According to r2SCAN meta-GGA, B20 CoSi (P213) has a lowest plasma frequency of any direction of 0.88 eV, a highest plasma frequency of any direction of 0.88 eV, a root-mean-square Fermi velocity of 1.49 10⁵ m/s, a resistivity times mean free path of 114.2 10⁻¹⁶ Ω m², a resistivity times mean free path, along the best axis of 114.2 10⁻¹⁶ Ω m² and a resistivity times mean free path, along the worst axis of 114.2 10⁻¹⁶ Ω m². According to r2SCAN meta-GGA, the Hf-W-Re compound HfWRe (No. 63) has a lowest plasma frequency of any direction of 3.76 eV, a highest plasma frequency of any direction of 3.82 eV, a root-mean-square Fermi velocity of 4.11 10⁵ m/s, a resistivity times mean free path of 14.9 10⁻¹⁶ Ω m², a resistivity times mean free path, along the best axis of 14.3 10⁻¹⁶ Ω m² and a resistivity times mean free path, along the worst axis of 15.4 10⁻¹⁶ Ω m². At the r2SCAN meta-GGA level, Cu3Au-type PtNi3 shows a lowest plasma frequency of any direction of 6.82 eV, a highest plasma frequency of any direction of 6.82 eV, a root-mean-square Fermi velocity of 4.02 10⁵ m/s, a resistivity times mean free path of 5.6 10⁻¹⁶ Ω m², a resistivity times mean free path, along the best axis of 5.6 10⁻¹⁶ Ω m² and a resistivity times mean free path, along the worst axis of 5.6 10⁻¹⁶ Ω m². At the r2SCAN+rVV10 level, Ta4ScC3F (No. 164) shows a lowest plasma frequency of any direction of 0.08 eV, a highest plasma frequency of any direction of 2.75 eV, a root-mean-square Fermi velocity of 3.53 10⁵ m/s, a resistivity times mean free path of 43.8 10⁻¹⁶ Ω m², a resistivity times mean free path, along the best axis of 29.2 10⁻¹⁶ Ω m² and a spin polarisation of the current, negative for the minority spin of 0.0 %. At the r2SCAN+rVV10 level, tantalum mercury selenide (Ta8HgSe) (No. 129) shows a lowest plasma frequency of any direction of 1.10 eV, a highest plasma frequency of any direction of 4.81 eV, a root-mean-square Fermi velocity of 3.61 10⁵ m/s, a resistivity times mean free path of 12.3 10⁻¹⁶ Ω m², a resistivity times mean free path, along the best axis of 8.5 10⁻¹⁶ Ω m² and a resistivity times mean free path, along the worst axis of 114.1 10⁻¹⁶ Ω m². According to r2SCAN meta-GGA, Ni3VS4 (C2/m) has a lowest plasma frequency of any direction of 0.77 eV, a highest plasma frequency of any direction of 1.17 eV, a root-mean-square Fermi velocity of 1.58 10⁵ m/s, a resistivity times mean free path of 94.3 10⁻¹⁶ Ω m², a resistivity times mean free path, along the best axis of 69.2 10⁻¹⁶ Ω m² and a resistivity times mean free path, along the worst axis of 130.5 10⁻¹⁶ Ω m². At the r2SCAN meta-GGA level, Co3GeSi2 (No. 19) shows a lowest plasma frequency of any direction of 0.89 eV, a highest plasma frequency of any direction of 0.89 eV, a root-mean-square Fermi velocity of 1.41 10⁵ m/s, a resistivity times mean free path of 104.0 10⁻¹⁶ Ω m², a resistivity times mean free path, along the best axis of 102.4 10⁻¹⁶ Ω m² and a resistivity times mean free path, along the worst axis of 106.5 10⁻¹⁶ Ω m². According to r2SCAN meta-GGA, barium lead bismuth oxide (Ba2Pb2BiO8) (No. 12) has a lowest plasma frequency of any direction of 0.68 eV, a highest plasma frequency of any direction of 1.92 eV, a root-mean-square Fermi velocity of 2.11 10⁵ m/s, a resistivity times mean free path of 65.3 10⁻¹⁶ Ω m², a resistivity times mean free path, along the best axis of 32.9 10⁻¹⁶ Ω m² and a resistivity times mean free path, along the worst axis of 239.2 10⁻¹⁶ Ω m². According to r2SCAN meta-GGA, sodium molybdenum oxide (NaMoO3) (No. 62) has a lowest plasma frequency of any direction of 5.14 eV, a highest plasma frequency of any direction of 5.23 eV, a root-mean-square Fermi velocity of 7.37 10⁵ m/s, a resistivity times mean free path of 13.5 10⁻¹⁶ Ω m², a resistivity times mean free path, along the best axis of 13.3 10⁻¹⁶ Ω m² and a resistivity times mean free path, along the worst axis of 13.7 10⁻¹⁶ Ω m². According to r2SCAN meta-GGA, lanthanum yttrium germanide (LaYGe3) (No. 20) has a lowest plasma frequency of any direction of 0.94 eV, a highest plasma frequency of any direction of 1.41 eV, a root-mean-square Fermi velocity of 2.34 10⁵ m/s, a resistivity times mean free path of 95.0 10⁻¹⁶ Ω m², a resistivity times mean free path, along the best axis of 65.8 10⁻¹⁶ Ω m² and a resistivity times mean free path, along the worst axis of 138.1 10⁻¹⁶ Ω m². At the r2SCAN meta-GGA level, MnRuAl (Cmmm) shows a lowest plasma frequency of any direction of 2.59 eV, a highest plasma frequency of any direction of 4.05 eV, a root-mean-square Fermi velocity of 3.42 10⁵ m/s, a resistivity times mean free path of 19.2 10⁻¹⁶ Ω m², a resistivity times mean free path, along the best axis of 12.1 10⁻¹⁶ Ω m² and a resistivity times mean free path, along the worst axis of 27.0 10⁻¹⁶ Ω m².